Calculated properties

RPBE run on regular aluminum–oxygen bond near the interface of Al2SiO5 on GaN(0001), 1.4 Å into the amorphous Al2SiO5 from interface 1, the Ga face, (0001), of GaN against Al2SiO5, total charge 0, reaction: among the atoms of Al-O + HF, a step that breaks O-H, O-Al, O-Al, Al-F, Al-O and Al-F and forms O-H, Al-O, Al-F and Al-O (remark: one path at one site in one model; an end point may not be fully relaxed; the path dips below its end; not checked against measurements) finished: reaction energy ΔE_r (E_FS − E_IS) = 0.23 eV
HISS run on N dangling bond with three Ga back bonds close to the interface of HfO2 on (0001) GaN, 1.2 Å into the GaN from interface 2, the N face, (000-1), of GaN against HfO2, total charge +1, reaction: among the atoms of N-H + H on an anion, a step that breaks N-H and O-H and forms N-H and O-H (remark: one path at one site in one model; not checked against measurements) finished: reaction energy ΔE_r (E_FS − E_IS) = 0.00 eV
r2SCAN meta-GGA run on a Ge dangling bond (backed by two Ge and one O) near the interface of HfO2 on Ge(001), 0.4 Å into the Ge from interface 2, the lower (001) face of Ge against HfO2, total charge 0, reaction: Ge• + H2O → Ge-OH + H (remark: one path at one site in one model; the start was held apart, and is no minimum; the released atom ends up bonded, not free; may include a change elsewhere in the stack; the path dips below its start; not checked against measurements) finished: reaction energy ΔE_r (E_FS − E_IS) = 0.55 eV